orthorhombic TiWMo2Si2Ge6 (Imm2) was studied in r²SCAN, where its density ρ equals 8.561 g/cm^3, its average nearest-neighbor distance equals 2.658 angstrom, its length of lattice vector a equals 4.666 angstrom, its unit cell dimension b equals 9.329 angstrom, its lattice constant c equals 8.160 angstrom and its average Ti-site bond length (10 nearest neighbors) equals 2.691 angstrom.

Within r²SCAN, tetragonal Ba2MnTeO6 (P4/mmm) (ordered, space group P4/mmm, 33% unlike pairs) is found to have a density ρ of 6.626 g/cm^3 and an average nearest-neighbor distance of 2.169 angstrom.

FeMnNi3 (Cmcm) was studied in GGA-PBEsol, where its density ρ equals 8.604 g/cm^3, its average nearest-neighbor distance equals 2.443 angstrom, its length of lattice vector a equals 3.404 angstrom, its unit cell dimension b equals 18.08 angstrom, its lattice constant c equals 3.598 angstrom and its average Mn-site bond length (12 nearest neighbors) equals 2.531 angstrom.

orthorhombic Zr2FeRh intermetallic (Cmmm) was studied in r²SCAN, where its density ρ equals 8.287 g/cm^3, its average nearest-neighbor distance equals 2.794 angstrom, its length of lattice vector a equals 6.507 angstrom, its unit cell dimension b equals 12.93 angstrom, its lattice constant c equals 3.250 angstrom and its average Fe-site bond length (8 nearest neighbors) equals 2.790 angstrom.

Within r²SCAN, trigonal Hg2Mn2SeTe3 (P3m1) is found to have a density ρ of 6.228 g/cm^3, an average nearest-neighbor distance of 2.727 angstrom, a length of lattice vector a of 4.514 angstrom, a lattice constant c of 14.70 angstrom and an average Mn-site bond length (4 nearest neighbors) of 2.753 angstrom.

CoNi4Ru3 (Cmm2) was studied in GGA-PBEsol, where its density ρ equals 10.73 g/cm^3, its average nearest-neighbor distance equals 2.478 angstrom, its length of lattice vector a equals 5.110 angstrom, its unit cell dimension b equals 7.166 angstrom, its lattice constant c equals 5.044 angstrom and its average Ru-site bond length (12 nearest neighbors) equals 2.544 angstrom.

orthorhombic rubidium magnesium tin silicide (Rb4Mg2SnSi) (Amm2) was studied in r²SCAN, where its density ρ equals 2.734 g/cm^3, its average nearest-neighbor distance equals 3.220 angstrom, its length of lattice vector a equals 6.592 angstrom, its unit cell dimension b equals 11.34 angstrom, its lattice constant c equals 8.732 angstrom and its average Rb-site bond length (15 nearest neighbors) equals 4.158 angstrom.

Within GGA-PBEsol, orthorhombic Co2AgNi2Al5 intermetallic (Amm2) is found to have a density ρ of 6.422 g/cm^3, an average nearest-neighbor distance of 2.465 angstrom, a length of lattice vector a of 2.900 angstrom, a unit cell dimension b of 4.134 angstrom, a lattice constant c of 20.62 angstrom and an average Ag-site bond length (14 nearest neighbors) of 2.743 angstrom.

monoclinic Pt2Pd2Fe5 intermetallic (C2/m) was studied in GGA-PBEsol, where its density ρ equals 12.43 g/cm^3, its average nearest-neighbor distance equals 2.567 angstrom, its length of lattice vector a equals 11.13 angstrom, its unit cell dimension b equals 3.740 angstrom, its lattice constant c equals 5.967 angstrom and its β (conventional cell) equals 108.4 °.

Within GGA-PBEsol, TlInZn2Bi2 (Cm) is found to have a density ρ of 9.483 g/cm^3, an average nearest-neighbor distance of 2.801 angstrom, a length of lattice vector a of 11.80 angstrom, a unit cell dimension b of 16.33 angstrom, a lattice constant c of 8.220 angstrom and a β (conventional cell) of 129.9 °.

tetragonal In3N2As (I4/mmm) was studied in r²SCAN, where its density ρ equals 7.537 g/cm^3, its average nearest-neighbor distance equals 2.306 angstrom, its length of lattice vector a equals 3.647 angstrom, its lattice constant c equals 14.82 angstrom and its average N-site bond length (6 nearest neighbors) equals 2.509 angstrom.

Within r²SCAN, trigonal strontium ruthenium iron oxide (SrRuFeO6) (P-31c) is found to have a density ρ of 4.795 g/cm^3, an average nearest-neighbor distance of 1.933 angstrom, a length of lattice vector a of 5.011 angstrom and a lattice constant c of 10.85 angstrom.

Within GGA-PBEsol, Ta2Pd4Cu3 (C2/m) is found to have a density ρ of 12.87 g/cm^3, an average nearest-neighbor distance of 2.658 angstrom, a length of lattice vector a of 8.560 angstrom, a unit cell dimension b of 3.775 angstrom, a lattice constant c of 8.186 angstrom and a β (conventional cell) of 107.4 °.

Within r²SCAN, Sr3VN3 (Cmcm) is found to have a density ρ of 4.500 g/cm^3, an average nearest-neighbor distance of 2.155 angstrom, a length of lattice vector a of 8.901 angstrom, a unit cell dimension b of 10.88 angstrom, a lattice constant c of 5.421 angstrom and an average V-site bond length (3 nearest neighbors) of 1.817 angstrom.

Within r²SCAN, tetragonal CuCdGe2As4 (I-4) is found to have a density ρ of 5.545 g/cm^3, an average nearest-neighbor distance of 2.424 angstrom, a length of lattice vector a of 5.763 angstrom, a lattice constant c of 11.20 angstrom and an average Cu-site bond length (4 nearest neighbors) of 2.372 angstrom.

Al2Se3 (Imm2) was studied in HSE, where its density ρ equals 3.803 g/cm^3, its average nearest-neighbor distance equals 2.361 angstrom, its length of lattice vector a equals 3.846 angstrom, its unit cell dimension b equals 11.66 angstrom, its lattice constant c equals 5.665 angstrom and its average distance from the Se site to its first coordination shell equals 2.404 angstrom. Experiment gives Al2Se3 (α) a density of 3.91 g/cm³.

Within HSE, trigonal Na2SrMnP2O8 (P-3m1) is found to have a density ρ of 3.672 g/cm^3, an average nearest-neighbor distance of 1.753 angstrom, a length of lattice vector a of 5.363 angstrom, a lattice constant c of 6.870 angstrom and an average Sr-site bond length (6 nearest neighbors) of 2.649 angstrom.

cubic potassium tantalum aluminum oxide (K2TaAlO6) (Fm-3m) (-3% axial strain in the [001] direction) was studied in r²SCAN, where its density ρ equals 5.413 g/cm^3, its average nearest-neighbor distance equals 2.067 angstrom, its shortest K nearest-neighbour distance equals 2.731 angstrom, its maximum first-shell bond length around potassium equals 2.782 angstrom and its average Poisson strain equals 0.741 %.

Within r²SCAN, orthorhombic copper telluride (CuTe5) (Cmmm) is found to have a density ρ of 6.307 g/cm^3, an average nearest-neighbor distance of 2.834 angstrom, a length of lattice vector a of 4.046 angstrom, a unit cell dimension b of 14.93 angstrom, a lattice constant c of 6.115 angstrom and an average Cu-site bond length (4 nearest neighbors) of 2.687 angstrom.

Within r²SCAN, tetragonal nickel indium silicide (Ni12InSi3) (P4/mmm) is found to have a density ρ of 8.567 g/cm^3, an average nearest-neighbor distance of 2.432 angstrom, a length of lattice vector a of 3.528 angstrom, a lattice constant c of 14.06 angstrom and an average In-site bond length (12 nearest neighbors) of 2.598 angstrom.

Within r²SCAN, cubic lead zirconium tantalum oxide (Pb2ZrTaO6) (Fm-3m) is found to have a density ρ of 9.361 g/cm^3, an average nearest-neighbor distance of 2.194 angstrom, a length of lattice vector a of 8.219 angstrom and an average Pb-site bond length (12 nearest neighbors) of 2.906 angstrom.

Within r²SCAN, trigonal Pb6SSe4Te (P3m1) is found to have a density ρ of 7.971 g/cm^3, an average nearest-neighbor distance of 3.078 angstrom, a length of lattice vector a of 4.386 angstrom and an average distance from the Pb site to its first coordination shell of 3.089 angstrom.

Within r²SCAN, orthorhombic Hf3Fe intermetallic (Pnma) is found to have a density ρ of 12.79 g/cm^3, an average nearest-neighbor distance of 2.486 angstrom, a length of lattice vector a of 6.111 angstrom, a unit cell dimension b of 8.879 angstrom and a lattice constant c of 5.658 angstrom.

Within r²SCAN, CaCu4P2 (Cmmm) is found to have a density ρ of 5.896 g/cm^3, an average nearest-neighbor distance of 2.417 angstrom, a length of lattice vector a of 3.882 angstrom, a unit cell dimension b of 13.27 angstrom, a lattice constant c of 3.895 angstrom and an average distance from the Cu site to its first coordination shell of 2.552 angstrom.

monoclinic sodium indium bromide (NaIn2Br3) (C2/c) (ordered, space group C2, 56% unlike pairs) was studied in HSE, where its density ρ equals 3.981 g/cm^3, its average nearest-neighbor distance equals 3.121 angstrom, its length of lattice vector a equals 8.149 angstrom, its unit cell dimension b equals 13.63 angstrom, its lattice constant c equals 7.825 angstrom and its β (conventional cell) equals 109.0 °.

Within r²SCAN, monoclinic HgGeZn2Te4 (C2/m) is found to have a density ρ of 7.459 g/cm^3, an average nearest-neighbor distance of 2.851 angstrom, a length of lattice vector a of 13.84 angstrom, a unit cell dimension b of 4.144 angstrom, a lattice constant c of 7.215 angstrom and a β (conventional cell) of 100.2 °.

rhombohedral W6Os7 intermetallic (R-3m) was studied in GGA-PBEsol, where its density ρ equals 20.50 g/cm^3, its average nearest-neighbor distance equals 2.569 angstrom, its length of lattice vector a equals 5.062 angstrom, its lattice constant c equals 26.66 angstrom and its average distance from the Os site to its first coordination shell equals 2.713 angstrom.

orthorhombic V2Pd2GeSi (Pmc21) was studied in r²SCAN, where its density ρ equals 7.955 g/cm^3, its average nearest-neighbor distance equals 2.460 angstrom, its length of lattice vector a equals 3.850 angstrom, its unit cell dimension b equals 7.429 angstrom, its lattice constant c equals 6.065 angstrom and its average V-site bond length (13 nearest neighbors) equals 2.855 angstrom.

Within r²SCAN, tetragonal BaInTe2F (P4/mmm) is found to have a density ρ of 5.800 g/cm^3, an average nearest-neighbor distance of 2.787 angstrom, a length of lattice vector a of 5.812 angstrom, a lattice constant c of 4.461 angstrom and an average In-site bond length (2 nearest neighbors) of 2.231 angstrom.

Within GGA-PBEsol, tetragonal URuAl5 intermetallic (P4/mmm) (remark: not the ground state) is found to have a density ρ of 6.358 g/cm^3, an average nearest-neighbor distance of 2.647 angstrom, a length of lattice vector a of 4.258 angstrom, a lattice constant c of 6.829 angstrom and an average distance from the Al site to its first coordination shell of 2.900 angstrom.

Within r²SCAN, monoclinic Sn8Ge3C5 (Pm) is found to have a density ρ of 6.641 g/cm^3, an average nearest-neighbor distance of 2.193 angstrom, a length of lattice vector a of 9.154 angstrom, a unit cell dimension b of 3.123 angstrom, a lattice constant c of 11.56 angstrom and a β (conventional cell) of 111.7 °.

Within GGA-PBEsol, L12 YPd3 (Pm-3m) is found to have a density ρ of 10.15 g/cm^3, an average nearest-neighbor distance of 2.869 angstrom, a length of lattice vector a of 4.057 angstrom and an average Y-site bond length (12 nearest neighbors) of 2.869 angstrom. Measurements on YPd3 (Pm-3m) find a = 4.074 Å (AuCu3 I type (L1_2)).